DFT results

LuO2 (C2/m), Ca substituting for Lu, 1 in 8 by PET-OMat-S (machine-learned potential) => substitution energy 3.50 eV
orthorhombic Ag<sub>2</sub>S<sub>3</sub> (No. 43), Cu<sub>Ag</sub>, site fraction 1/12 by DFT (PBEsol) => substitution energy -0.34 eV
cubic Bi<sub>2</sub>Ni (No. 205), Sb<sub>Bi</sub>, site fraction 1/16 by DFT (PBEsol) => substitution energy -0.27 eV
cubic AlInZr<sub>6</sub> (No. 200), Ga<sub>Al</sub>, site fraction 1/4 by r²SCAN+D3(BJ)-ATM+SOC => substitution energy -0.25 eV
In4N2PSb (Amm2), Ru substituting for Sb, 1 in 4 by vdW-DF2 (remark: doubtful: it includes the strain energy of another functional's geometry) => substitution energy 0.49 eV
hexagonal Al<sub>9</sub>Ni<sub>2</sub>Sr (No. 191), Pd<sub>Ni</sub>, site fraction 1/12 by SevenNet-l3i5 (machine-learned potential) => substitution energy -0.19 eV
LiBa2PtO6 (Fm-3m), Cu substituting for Pt, 1 in 4 by DFT (PBEsol) => substitution energy 3.15 eV
trigonal Ta<sub>3</sub>Zr<sub>2</sub>HfN<sub>6</sub> (No. 156), Ru<sub>Ta</sub> (site 1 of 3), site fraction 1/12 by PET-OMAD-S (machine-learned potential) => substitution energy 4.23 eV
Sc4CuTe (P21/m), Se substituting for Te, 1 in 4 by r2SCAN meta-GGA => substitution energy -0.59 eV
rhombohedral TlLuS<sub>2</sub> (No. 166), In<sub>Tl</sub>, site fraction 1/7 by WC (remark: doubtful: it includes the strain energy of another functional's geometry) => substitution energy 0.30 eV
NaCuZrS3 (Cmcm), Ag substituting for Cu, 1 in 6 by PET-OMat-S (machine-learned potential) => substitution energy 0.92 eV
rhombohedral CuPt<sub>3</sub>Ca<sub>2</sub> (No. 166), Co<sub>Cu</sub>, site fraction 1/4 by optB88-vdW (remark: doubtful: it includes the strain energy of another functional's geometry) => substitution energy 0.47 eV
GaInSeTe, Cd<sub>In</sub> in a sheet, site fraction 1/9 by r²SCAN+rVV10 (remark: doubtful) => substitution energy 0.64 eV
triclinic Al<sub>9</sub>InSb<sub>10</sub> (No. 1), Ti<sub>Al</sub> (site 9 of 9), site fraction 1/18 by SCAN+rVV10 => substitution energy 1.02 eV
tetragonal Fe<sub>2</sub>LaKO<sub>6</sub> (No. 123), Zn<sub>Fe</sub>, site fraction 1/8 by HSE06 hybrid DFT (remark: doubtful: it includes the strain energy of another functional's geometry) => substitution energy 2.20 eV
cubic Ni<sub>4</sub>CeMg (No. 216), Li<sub>Mg</sub>, site fraction 1/8 by PET-OMat-S (machine-learned potential) => substitution energy 0.21 eV